DFT results

InP (F$\bar{4}$3m), tensile axis ∥ [210], all other σ$_{ij}$ = 0; DFT-r2SCAN; interatomic distance of the most elongated In-P neighbor pair at 26.2% strain in tension 2.811 Å; interatomic distance of the most elongated In-P neighbor pair at 27.5% strain in tension 2.816 Å